{"formula": "Pd4AuIn", "sg": "C2/m", "case": "-1.6% biaxial strain in the (001) plane", "xc": "DFT-r2SCAN", "density of states within about 0.2 eV of the Fermi level [states/eV per atom]": 0.401, "energy relative to the unstrained cell [meV/atom]": 4.561, "mean in-plane stress, positive in tension [GPa]": -2.920}
{"formula": "InFe₃", "sg": "Fm3̄m", "xc": "DFT-PBEsol", "density of states within about 0.2 eV of the Fermi level [states/eV per atom]": 1.089, "mean Fermi velocity [10⁵ m/s]": 2.525, "spin polarisation near the Fermi level [%]": -56.57, "elastic constant C11 [GPa]": 142.5, "elastic constant C12 [GPa]": 153.9, "elastic constant C44 [GPa]": 79.21}
{"formula": "CuCo₃VTa", "sg": "R3m", "xc": "SOGGA11", "density of states within about 0.2 eV of the Fermi level [states/eV per atom]": 1.464}
{"formula": "Au3In", "sg": "Pmmn", "case": "+1.5% biaxial strain in the (001) plane", "xc": "SOGGA", "density of states within about 0.2 eV of the Fermi level [states/eV per atom]": 0.323, "mean in-plane stress, positive in tension [GPa]": 1.856}
{"formula": "Al₂FeV₃C₂", "sg": "P3m1", "case": "-1% (0001) biaxial strain", "xc": "DFT-PBEsol", "density of states within about 0.2 eV of the Fermi level [states/eV per atom]": 0.543, "spin polarisation near the Fermi level [%]": -10.10, "largest spin moment on one atom [μB]": 1.359, "energy relative to the unstrained cell [meV/atom]": 2.738, "mean in-plane stress, positive in tension [GPa]": -3.637}
{"formula": "TaAlSi", "sg": "P3112", "xc": "DFT-HSE06", "density of states within about 0.2 eV of the Fermi level [states/eV per atom]": 0.311, "shear modulus (Hill average) [GPa]": 110.3, "Young's modulus (Hill average) [GPa]": 271.8, "elastic constant C11 [GPa]": 326.0, "elastic constant C12 [GPa]": 67.54, "elastic constant C13 [GPa]": 81.70}
{"formula": "Ru₂Ta", "sg": "P6₄22", "xc": "rev-vdW-DF2", "density of states within about 0.2 eV of the Fermi level [states/eV per atom]": 1.220}
{"formula": "MoSiO₂", "sg": "P3m1", "xc": "DFT (LDA)", "density of states within about 0.2 eV of the Fermi level [states/eV per atom]": 0.341, "mean Fermi velocity [10⁵ m/s]": 5.563}
{"formula": "CuPd₃Fe", "sg": "Cmcm", "xc": "r2SCAN+rVV10", "density of states within about 0.2 eV of the Fermi level [states/eV per atom]": 0.451, "spin polarisation near the Fermi level [%]": -41.02, "largest spin moment on one atom [μB]": 3.505}
{"formula": "Bi₂Zn", "sg": "P3̄m1", "xc": "DFT-PBEsol", "remark": "doubtful", "density of states within about 0.2 eV of the Fermi level [states/eV per atom]": 0.493}
{"formula": "Ba₄Se₃", "sg": "R3̄m", "xc": "optPBE-vdW", "density of states within about 0.2 eV of the Fermi level [states/eV per atom]": 0.504}
{"formula": "AlTi₂N MAX phase", "case": "+1.6% uniaxial deformation along [0001]", "xc": "DFT-r2SCAN", "density of states within about 0.2 eV of the Fermi level [states/eV per atom]": 0.458, "energy relative to the unstrained cell [meV/atom]": 2.751, "uniaxial stress, positive in tension [GPa]": 4.205}
{"formula": "In₃Rh₄Sc", "sg": "R3̄m", "case": "[11̄00]–[0001] shear strain: +2.25%", "xc": "r2SCAN+SOC", "remark": "doubtful: the average over energy may be far from the value at the Fermi level itself, and can even change the other way", "density of states within about 0.2 eV of the Fermi level [states/eV per atom]": 0.468}
{"formula": "Ir₃Si", "sg": "I4/mcm", "case": "-3% biaxial strain in (110), no Poisson relaxation", "xc": "DFT-r2SCAN", "density of states within about 0.2 eV of the Fermi level [states/eV per atom]": 0.491, "energy relative to the unstrained cell [meV/atom]": 65.94, "mean in-plane stress, positive in tension [GPa]": -27.50}
{"formula": "LaPbN", "sg": "P4/nmm", "xc": "DFT-r2SCAN", "density of states within about 0.2 eV of the Fermi level [states/eV per atom]": 0.728}
{"formula": "VSe₂", "sg": "R3m", "case": "P = 0.5 GPa", "xc": "DFT (LDA)", "density of states within about 0.2 eV of the Fermi level [states/eV per atom]": 0.809, "mean Fermi velocity [10⁵ m/s]": 1.953, "spin polarisation near the Fermi level [%]": -19.78, "largest spin moment on one atom [μB]": 0.507}
{"formula": "Ag₆CaGe₂", "sg": "P4/mmm", "xc": "DFT (LDA)", "density of states within about 0.2 eV of the Fermi level [states/eV per atom]": 0.297}
{"formula": "Pd₅Ti₃", "sg": "P4/mmm", "xc": "HSE03", "density of states within about 0.2 eV of the Fermi level [states/eV per atom]": 0.519}
{"formula": "Nb₃Ta₂", "sg": "I4/mmm", "case": "in the Ta₂Mo₃ lattice", "xc": "DFT-HSE06", "density of states within about 0.2 eV of the Fermi level [states/eV per atom]": 1.030, "shear modulus (Hill average) [GPa]": 61.54, "Young's modulus (Hill average) [GPa]": 171.5, "elastic constant C11 [GPa]": 378.1, "elastic constant C12 [GPa]": 206.3, "elastic constant C13 [GPa]": 213.4}
{"formula": "Ta3In2", "sg": "R-3m", "case": "at 2 GPa", "xc": "AM05", "density of states within about 0.2 eV of the Fermi level [states/eV per atom]": 0.615}
{"formula": "CoMoTi₄", "sg": "Cmmm", "xc": "HISS+SOC", "density of states within about 0.2 eV of the Fermi level [states/eV per atom]": 0.849}
{"formula": "Cu₄KS₃", "sg": "P4/mmm", "xc": "DFT-HSE06", "density of states within about 0.2 eV of the Fermi level [states/eV per atom]": 0.349}
{"formula": "D03-ordered AlFe₃", "case": "-1.2% uniaxial deformation along [111]", "xc": "PBEsol+SOC", "density of states within about 0.2 eV of the Fermi level [states/eV per atom]": 0.899, "largest spin moment on one atom [μB]": 2.286, "largest orbital moment on one atom, in size [μB]": 0.058, "lab value": "unstrained AlFe3 (ordered bcc, Fm-3m): ordered moment = 2.14 μB (for Fe, Fe site with eight Fe neighbours)"}
{"formula": "CuZn₇", "sg": "Fmmm", "xc": "r2SCAN+D3(BJ)", "remark": "doubtful: the k-mesh, or the interpolation on it, may be too coarse", "density of states within about 0.2 eV of the Fermi level [states/eV per atom]": 0.288}